r2SCAN+rVV10 predicts that Sr₅Si₇ (P-62m) has a shear modulus of 32 GPa and a Young's modulus of 80 GPa. r2SCAN meta-GGA predicts that DyNiGa4 (Cmcm) has a bulk modulus of 100 GPa.